Calculated properties

- Ti3Mo2 in R-3m, (0001) face, 13.7 Å thin film: PBEsol γ_surf 2.48 J m-2
- MgCu2In in Fm-3m, (110) surface, 4.4 Å film: PBEsol γ_surf 0.94 J m-2
- Nb5Te4 in I4/m, (110) surface, 7.3 Å film: r2SCAN γ_surf 0.43 J m-2
- SrLaPd2As2 in P-3m1, (11-20) surface, 8.6 Å film: SevenNet-0 (machine-learned potential) γ_surf 0.85 J m-2